Crystal  Method  Remark  Forward activation barrier from the adsorbed reactant [eV]
the reaction P2* → 2 P* on Ir(211)  optB88-vdW//rev-vdW-DF2  the same calculation in rev-vdW-DF2 missed its lab check; a pose with a barely broken bond is lower  0.00